Computed values

## Y3Ag2Al7 [No. 166]
PBEsol results
average volume per atom: 19.0 Å3/atom

## Sr4PbSeI2 [No. 10], constrained to the Ba4PbSeI2 lattice
MS1 results
calculated bandgap: 0.25 eV

## TiMoPbC [No. 186]
HSE06 results
lowest Γ-point phonon frequency excluding acoustic modes (imaginary reported as negative): 50.13 cm^-1

## CH3N3O2Se [No. 2]
TASK results
calculated direct band gap: 4.443 eV

## MnIr2Al4 [No. 166]
MACE-MPA-0 (machine-learned potential) results
elastic constant C44: 60.13 GPa
Poisson's ratio (Voigt–Reuss–Hill average): 0.296
aggregate compressional wave velocity VP: 5.456 km s⁻¹
polycrystalline transverse sound velocity: 2.937 km s⁻¹
Debye temperature ΘD from the average sound velocity: 395.5 K

## CrCoF6 [No. 148]
r2SCAN results
largest local magnetic moment (spin contribution): 3.059 μB

## Hf3TiC3N [No. 38]
PET-MAD-S 1.6 (machine-learned potential) results
K0: 224 GPa

## YRu2NiGa4 [No. 166], constrained to the YCo2NiGa4 lattice
PBEsol results
elastic constant C33: 178.3 GPa
elastic constant C44: 87.03 GPa
Poisson's ratio (Voigt–Reuss–Hill average): 0.333
aggregate compressional wave velocity VP: 5.424 km s⁻¹
polycrystalline transverse sound velocity: 2.712 km s⁻¹
Debye temperature ΘD from the average sound velocity: 370.5 K

## LiMgRh8Zn2Ga4 [I4/mmm]
r2SCAN results
length of lattice vector a: 5.976 Å
lattice parameter c: 12.01 Å
calculated density: 9.792 g/cm^3
mean nearest-neighbour distance: 2.583 Å

## CdO [Fm-3m]
LDA results
near-Fermi-level density of states (DOS, window half-width ≈ 0.2 eV): 0.253 states/eV per atom
mean carrier speed at the Fermi energy: 2.271 10⁵ m/s

## Mo4NbN4 [No. 87]
PBEsol results
remark: without LO-TO splitting
maximum zone-center phonon frequency (no LO-TO splitting): 569 cm^-1

## Ga2Al3O8 [C2/m], -1.5% uniaxial strain along [100]
PBEsol results
average volume per atom: 9.7 Å3/atom